DFT results

Calculations on a neutral missing gallium atom (6-fold site) in MgZnGa4O8 [C2/m, #12] (28-atom cell, chemical potentials of the pure elements) with r2SCAN+D3(BJ)-ATM (remark: doubtful: it includes the strain energy of another functional's geometry) yield a formation energy of 9.51 eV. With PET-MAD-S 1.6 (machine-learned potential), we obtain for a neutral selenium-on-platinum antisite defect in TiPtS2Se2 [Pm, #6] (24-atom cell, chemical potentials of the pure elements) (remark: doubtful: it includes the strain energy of another functional's geometry) a formation energy of 2.26 eV.